DFT results

compound	space group	case	theory	result
ZrCd7Sb16	C2	-	r²SCANh	net magnetization 0.00 μB per atom
LaOs₂As₂(1 0 0) surface	P4/nmm	-	r²SCAN+rVV10	electron work function 4.01 eV
Ga₂Si₂O₇	P2₁/c	-	HSE06	calculated smallest direct band-gap energy Eg,dir 5.89 eV
Ca3Bi2Se6	R-3m	-	r²SCAN+rVV10	shear modulus 26 GPa; Young's modulus of elasticity 63 GPa
Zr3Si2	P4/mbm	-	r2SCAN	elongation of the equilibrium crystal shape 1; ECS flatness 1.028; weighted surface energy of the Wulff shape 2.04 J m⁻²; ΔEf (5 nm particle) -0.632 eV/atom; Wulff crystal sphericity 0.96
NaCdGeAs₂	P-1	-	r2SCAN	shear modulus 12 GPa; Young's modulus of elasticity 32 GPa
AlSe	R3m	-	r2SCAN	electron density-of-states effective mass 1.49 m₀; hole density-of-states effective mass 2.71 m₀; minimum interband spacing to the next-higher band over near-edge electron states 1.22 eV; m*e along the lightest axis 0.46 m₀; largest principal value of the conduction-band effective mass tensor 0.88 m₀; energy separation between the CBM and the opposite-spin conduction band edge 0.00 eV
germanium(II) oxide	P2₁2₁2₁	-	r²SCAN+rVV10	mass density 4.95 g/cm³; energy relative to competing phases 212 meV per atom; cohesive energy per atom 4.67 eV/atom
Ir₅Pt(2 0 3) surface	P4/mmm	-	r2SCAN	surface energy per unit area 2.62 J m⁻²
Mn2Pd5In	P4/mmm	-	r2SCAN	incompressibility 150 GPa
ZnAlAsSe	Pmm2	-	G₀W₀@r²SCAN (with r²SCAN's spin-orbit coupling added)	calculated smallest direct gap from G0W0 with spin-orbit coupling 2.21 eV; calculated ΔEg (direct minus fundamental, SOC-corrected G0W0) 0.00 eV
BiNb₃O₉	P2₁	no spin	r²SCANh	calculated energy band gap 3.77 eV